DFT results

At the r²SCAN+rVV10, with independent particles level, ZrSiSe (space group P4/nmm) shows a film's extinction coefficient k at 365 nm of 2.31 and a film's refractive index n at 365 nm of 3.32.

According to DFT (r2SCAN), CdGa2SiP4 (space group I-42m) has a bulk modulus of 85 GPa.

At the DFT (r2SCAN) level, Zr3B3N (space group P-3m1) (remark: the magnetic order is undecided) shows a net magnetic moment of 0.05 μB/atom.

At the DFT (r2SCAN) level, the (112) surface of Ba4GaAl5WO16 (space group I-4m2) shows an ionization energy of 4.77 eV.

At the DFT (r2SCAN) level, Mo2N (space group P63/mmc) shows a root-mean-square Fermi velocity of 3.81 10⁵ m/s.

At the linear response in r²SCAN level, CuBe4Si (space group F-43m) (spin-orbit: if heavy) shows an electron-phonon coupling λ in r2SCAN, with any correction for spin-orbit coupling of 0.59.

At the Boltzmann equation in r²SCAN+U level, Ag2NiMnO4 (space group P2/m) (temperature: 300) shows a mean width of the phonons, as a share of their frequency, at 300 K by the Boltzmann equation in r2SCAN+U of 0.85 % and a share of the lattice thermal conductivity that is tunnelling between modes at 300 K by the Boltzmann equation in r2SCAN+U of 0.80 %.

At the r²SCAN+rVV10 level, Hg4MoO5 (space group P2/c) shows a static dielectric constant of 14.4.